orthorhombic N4 Nb3 Ta1 (Amm2), Mo_Nb center (site 2 of 3), 1 of 9 replaced by r²SCAN → computed E_LUMO − E_HOMO 0.000 eV
trigonal C1 Mo3 N5 Nb3 (P3m1), neutral C_N center (site 5 of 5), relative to the pure elements, supercell of 48 atoms by r²SCAN → defect formation enthalpy ΔH_f 0.74 eV